First-principles data

GGA-PBEsol gives Y3Bi2S (P-3m1) a heat of formation of -1.30 eV per atom.
r²SCAN gives a neutral Si vacancy (4-fold site) in lanthanum iridium copper silicide (La2Ir4CuSi3) (P-4m2, tetragonal) (30-atom supercell) a mean outward relaxation of the nearest neighbours around the defect of 0.174 Å and a largest host-atom relaxation distance of 0.175 Å.
r²SCAN predicts that the (10-11) facet of Co-In compound CoIn (P6/mmm, hexagonal) (t_film = 10.4 Å) has a net magnetization of 0.79 Bohr magnetons per atom.
GGA-PBEsol gives a substitutional Zn impurity at the Fe site (site 2 of 2) in Fe-Ir-Ni compound Fe4Ir7Ni (P-3m1, trigonal) (dopant: Zn, 25%) a unit-cell parameter a of 2.674 Å, a lattice parameter c of 25.34 Å, an average distance from the dopant site to its 12 nearest neighbors of 2.670 Å and a volume change per atom of 1.268 %.
HSE06+D3 predicts that CaO4Cl2 (Ccce, orthorhombic) has a theoretical lowest direct band-gap energy E_dir of 4.695 eV.
GGA-PBEsol predicts that neutral Sb on the As site (next to 6 Hf) in ordered Hf0.75Zr0.25Sb0.5As0.5 (P3m1, trigonal) (32-atom host supercell, chemical potentials taken from the elemental phases) has a ΔE_f of 1.57 eV.
GGA-PBEsol gives a substitutional Zr impurity at the Sr site in strontium calcium germanide (SrCaGe) (P31m, trigonal) (1 of 9 replaced) a substitution energy of 1.71 eV.
r²SCAN predicts that neutral Sb on the P site in ordered In0.5Al0.5P0.5Sb0.5 (P3m1, trigonal) (36-atom supercell) has a mean density of states in a window of roughly ±0.4 eV centred on E_F of 0.056 states/eV per atom.
r²SCAN+SOC predicts that the (110) facet of La-Sc-Al compound LaSc2Al3 (P4/mmm, tetragonal) (t_film = 7.3 Å) has a mean density of states in a window of roughly ±0.2 eV centred on E_F of 0.962 states/eV per atom.
GGA-PBEsol predicts that ordered Sc0.5In0.5N(010) (Pmc21, orthorhombic) (t_film = 6.1 Å) has a surface energy per unit area of 1.30 J m⁻².
r²SCAN gives an Y substitutional in rhombohedral antimony (dopant: Y, 6.25%) (remark: doubtful) a lattice parameter c of 11.40 Å.
DFT-LDA gives the Nb-V-Cr-Co compound Nb3VCr2Co2 (I4mm, tetragonal) (remark: doubtful: it includes the strain energy of another functional's geometry) a mixing enthalpy with respect to P4/mmm V2CrCo and P4/mmm Nb2CrCo of 24.33 meV/atom.
PET-OMAD-S (machine-learned potential) predicts that a substitutional Cd impurity at the Ga site in Ba-Pd-Ga compound BaPd3Ga2 (P6/mmm, hexagonal) (1 of 12 replaced) has a substitution energy of 0.74 eV.
TM gives a substitutional Br impurity at the S site (site 2 of 4) in MnSb2S4 (P-1, triclinic) (1 of 16 replaced) (remark: not the ground state; doubtful: the moment doesn't fit the electron count, so bands are partly filled on this k-mesh) a net spin magnetic moment per cell of 20.21 μ_B and a maximum local spin moment of 4.314 μ_B.
PET-OMat-S (machine-learned potential) gives Se substituting for Si in chalcopyrite MgSiAs2 (I-42d) (1 in 8) a substitution energy of 1.85 eV.
r²SCAN+SOC gives strontium silver copper antimonide (SrAgCu2Sb2) (P-3m1, trigonal) a mean density of states in a window of roughly ±0.2 eV centred on E_F of 0.438 states/eV per atom.
PBEsol+DMFT gives the (001) surface of NiCu8 (I4/mmm) (3.6 Å film) a largest screened d-shell local moment in the paramagnetic phase of 0.335 μ_B, a largest instantaneous d-electron local moment of 0.969 μ_B and an effective mass enhancement of 1.524.
r²SCAN+D3(BJ) gives the (110) facet of Rh-Au-Ga compound RhAuGa3 (C2/m, monoclinic) (t_film = 13.1 Å) (remark: doubtful: the cells may differ in a second way, such as a distortion that only some of them made, so their differences needn't come from the stated change) a surface energy per unit area of 1.11 J m⁻².
optB86b-vdW gives the (001) facet of yttrium copper phosphide (YCu4P2) (P42/mnm, tetragonal) (t_film = 3.7 Å) a mean density of states in a window of roughly ±0.2 eV centred on E_F of 0.472 states/eV per atom.
r²SCAN gives the Ta-Mo-Ru-Co compound TaMo3Ru10Co2 (I4/mmm, tetragonal) a heat of formation of -0.02 eV per atom.
HISS gives the (010) facet of indium gallium selenide (InGaSe3) (Cc, monoclinic) (t_film = 17.9 Å) a theoretical bandgap of 2.33 eV.
GGA-PBEsol predicts that platinum gallium germanide (Pt6Ga8Ge) (R-3, rhombohedral) (remark: without LO-TO splitting) has a top zone-centre optical mode of 231 1/cm.
r²SCAN gives the Rh-Ni-Ga compound Rh3NiGa2 (P4/mmm, tetragonal) a heat of formation of -0.49 eV per atom.
HSE predicts that Ni substituting for Al (site 2 of 3) in SrGa2Al6 (P4/mmm) (1 in 24) (remark: doubtful) has a mean density of states in a window of roughly ±0.4 eV centred on E_F of 0.332 states/eV per atom.